## clean β-Si3N4(0001) slab, C atom (in C3H8N; bonded to 2 H, N and C) of the adsorbed product of the step Hf(NEtMe)4 → Hf(NEtMe)3* + NEtMe*, surface coverage 0.67 nm⁻²
r2SCAN+rVV10 results
remark: the surface is metastable, as it has a lower form; the product may have lower forms
C-H bond length (min): 1.09 Å
maximum C–H bond length: 1.11 Å
bond distance R(C–N): 1.45 Å
bond distance R(C–C): 1.53 Å
height h above the top non-H atom of the adsorbate-free slab: 1.9 Å

## clean monoclinic HfO2(-111) surface, C atom (bonded to 3 H and N; C-N 1.49 Å) of intact adsorbed SiMe3(NMe2), surface coverage 0.76 nm⁻²
r2SCAN+rVV10 results
C-H bond length (min): 1.09 Å
maximum C–H bond length: 1.10 Å
height h above the top non-H atom of the adsorbate-free slab: 2.3 Å

## clean AlN(10-10) surface, C atom (bonded to 3 H and C; one of 2 alike) of intact adsorbed acetylacetone (enol), surface coverage 1.08 nm⁻²
r2SCAN+rVV10 results
remark: at best metastable, as a reacted form is lower
C-H bond length (min): 1.09 Å
maximum C–H bond length: 1.10 Å
bond distance R(C–C): 1.49 Å
height h above the top non-H atom of the adsorbate-free slab: 3.3 Å

## pristine Mo(110), C atom (bonded to 3 H and C; C-C 1.50 Å) of intact adsorbed acetone, surface coverage 0.89 nm⁻²
r2SCAN+rVV10 results
C-H bond length (min): 1.09 Å
maximum C–H bond length: 1.11 Å
height h above the top non-H atom of the adsorbate-free slab: 2.8 Å